Simulation summary

BaSbH [R3m, #160] was studied in PET-MAD-S 1.6 (machine-learned potential), where its c44 equals 24.33 GPa, its Poisson's ratio νH in the Hill approximation equals 0.262, its longitudinal sound speed in the polycrystalline material equals 3.178 km/s, its S-wave velocity of the polycrystalline material equals 1.804 km/s and its Debye temperature (elastic) equals 191.6 K.

Within rVV10, SnSiC3 [R-3m, #166] is found to have a DOS within ~0.2 eV of EF of 0.123 states/eV per atom.

Within DFT (r2SCAN), RbK4AuAs2 [R-3m, #166] is found to have a ΔHf of -0.56 eV atom⁻¹.

α-carbon monoxide was studied in rVV10, where its calculated electronic band gap equals 5.74 eV.

Within DFT (PBEsol), ZrWMoN2 [Cc, #9] is found to have a V/N of 12.0 Å³/atom.

Within DFT (PBEsol), K2Na2OSe [P4mm, #99] (ε_biax = +1.6% in the (100) plane) is found to have a V/N of 22.8 Å³/atom.

PbGe2Si5 [Cm, #8] was studied in DFT (r2SCAN) (remark: without LO-TO splitting), where its highest Γ-point phonon frequency equals 497 cm⁻¹.

Within DFT-LDA, Nb2Mn3Sn [R-3m, #166] (with the lattice vectors of Nb2Mn3Ge) is found to have a magnetic moment per atom of 0.45 μB/atom.